Computed values

| Crystal | Method | Remark | Result |
|---|---|---|---|
| Bi2Te2S(0001)/gallium phosphide (110) interface | r²SCAN+rVV10 with HSE06 band edges | this method missed its lab check | conduction band lineup (Bi2Te2S measured from GaP) -2.06 eV |
| cubic gallium nitride (110)/lead selenide (110) interface | r²SCAN+rVV10 with HSE06 band edges | this method missed its lab check | conduction band lineup (GaN measured from PbSe) 1.53 eV |
| R3m GeTe(11-20) on P4/nmm PbClF(001) | r²SCAN+rVV10 with HSE06 band edges | this method missed its lab check | conduction band lineup (GeTe measured from PbClF) -0.09 eV |
| monoclinic alumina(100)/palladium diselenide (001) interface | r²SCAN+rVV10 with HSE06 band edges | - | conduction band lineup (Al2O3 measured from PdSe2) 3.41 eV |